Computed values

Compound  Symmetry  Method  Remark  Energy of formation [eV per atom]
PdNiSi₂  P4mm, No. 99  DFT (PBEsol)  -  -0.53
Mg5PdIn  P4/mmm  DFT-LDA  doubtful: it includes the strain energy of another functional's geometry  -0.30
BaMn₂PBi  I4mm, No. 107  r2SCAN meta-GGA  not the ground state; doubtful: it includes the strain energy of another functional's geometry  -0.43
NiVO₄  C2/m, No. 12  HSE06 hybrid DFT  doubtful: it includes the strain energy of another functional's geometry  -1.77
KTlBr2  R-3m  HSE06 hybrid DFT  -  -1.45
AgZn₅  P6̄2m, No. 189  RPA@r2SCAN  -  -0.06
Cu₂CoSn  F4̄3m, No. 216  r2SCAN meta-GGA  doubtful: a missing or small moment may come from starting with too little spin, or none  0.19
NbTaGe  I4/mmm  PET-OMat-S (machine-learned potential)  -  -0.30
Ga₄NP₂As  Pmm2, No. 25  r2SCAN+D4  doubtful: it includes the strain energy of another functional's geometry  -0.41
HgCu₄S₅  I4̄, No. 82  r2SCAN meta-GGA  -  -0.25
CaMg₅Se₆  C2/m, No. 12  PET-MAD-S 1.6 (machine-learned potential)  -  -1.60
Sr3Fe2Ge4O14  C2  PBE+U  -  -2.45
Pd₆SbTe₂  I4mm, No. 107  PET-MAD-S 1.6 (machine-learned potential)  -  -0.39
CaMnF₆  P312, No. 149  RPA@r2SCAN  -  -3.09
La2SmAg  I4/mmm  DFT (PBEsol)  not the ground state  -0.10
Ga2IBr  C2/m  r2SCAN+D3(BJ)  -  -0.66